According to r²SCAN+rVV10, a substrate-free film of 6 cation layers cut parallel to (0001) from a wurtzite-type ZnO crystal (P63mc) (2×2 cell, with 1 × (NH2⁻ added on the positive face and H⁺ added on the negative face) per 36 Å² cell) (remark: not checked against measurements; includes the effect of the field from its faces' net charge) has an excess stress per surface in the direction of the 6.46 Å cell edge (positive values tensile) of -3.32 N/m, an excess in-plane normal force per unit width per face perpendicular to the 6.46 Å cell edge (positive in tension) of -4.08 N/m and an absolute off-diagonal in-plane component of the excess stress tensor per face, with one axis along the 6.46 Å cell edge of 0.00 N/m.